First-principles data

Crystal, Space group, System, measured, Method, Result
InScSTe2, -, sheet, -, PBE+D3(BJ), cell parameter a 4.044 Å; average nearest-neighbor distance 2.751 Å; thickness d from the bottommost to the topmost atom 6.562 Å
CdF2, -, "sheet, two layers, parallel, F over a deeper F", -, PBE+D3(BJ), cell parameter a 3.527 Å; average nearest-neighbor distance 2.269 Å; thickness d from the bottommost to the topmost atom 6.310 Å; center-to-center interlayer distance 4.299 Å
trigonal CrFeN2, No. 156, -, -, DFT (PBE), cell parameter a 3.022 Å; c-axis lattice parameter 5.085 Å; calculated density 5.608 g/cm³; average nearest-neighbor distance 1.858 Å; mean interatomic distance between nitrogen and its 4 nearest neighbouring atoms 1.871 Å
rhombohedral CdHgSSe, No. 160, -, -, DFT (PBE), cell parameter a 4.313 Å; c-axis lattice parameter 21.15 Å; calculated density 6.201 g/cm³; average nearest-neighbor distance 2.619 Å; mean interatomic distance between selenium and its 4 nearest neighbouring atoms 2.685 Å
anatase titania, -, -, "a = 3.784, c = 9.515 Å (anatase), density = 3.893 g/cm³ (anatase, 298 K, X-ray diffraction)", DFT-LDA, cell parameter a 3.747 Å; c-axis lattice parameter 9.466 Å; calculated density 3.991 g/cm³; average nearest-neighbor distance 1.915 Å; mean interatomic distance between titanium and its 6 nearest neighbouring atoms 1.933 Å
WSeTe, -, sheet, -, rev-vdW-DF2, cell parameter a 3.416 Å; average nearest-neighbor distance 2.614 Å; thickness d from the bottommost to the topmost atom 3.510 Å
SSeW, -, "2D sheet, two layers, parallel, S over Se", -, PBE+D3(BJ), cell parameter a 3.219 Å; average nearest-neighbor distance 2.454 Å; thickness d from the bottommost to the topmost atom 10.10 Å; center-to-center interlayer distance 6.840 Å
InGaSSe, -, "sheet, two layers, turned 180°, Se over a hollow", -, PBE+D3(BJ), cell parameter a 3.807 Å; average nearest-neighbor distance 2.513 Å; thickness d from the bottommost to the topmost atom 13.06 Å; center-to-center interlayer distance 8.015 Å